First-principles data

Compound, System, Theory, Remark, C_Q (e²qQ/h) of ¹⁷O [MHz]
low-density a-InGaZnO4 (ρ = 4.75 g/cm³), "O atom (bonded to 1 In and 3 Zn at 2.04 to 2.12 Å), pristine, quenched model 4", HSE06 on r2SCAN geometries, such values missed their lab check; a learned potential made the glass, 2.73